Simulation summary

| formula | system | functional | remark | Fermi-referenced Ru 3d5/2 XPS binding energy calibrated to a single measured peak [eV] | Ru 3d5/2 CLS relative to the substrate component [eV] | initial-state part of BE(Ru 3d5/2) − BE(substrate Ru 3d5/2) [eV] | final-state contribution to the Ru 3d5/2 core-level shift relative to the substrate peak [eV] |
|---|---|---|---|---|---|---|---|
| pristine Ru(0001) | surface Ru atom (bonded to 9 Ru, and to N and C of the adsorbate; 0.1 Å above the adsorbate-free surface's top heavy atom) beside intact adsorbed imidazole, 0.99 nm⁻² coverage | r²SCAN ΔSCF on r²SCAN+rVV10 geometries | its lab check passed, but had no case like this | 279.79 | -0.20 | -0.20 | 0.00 |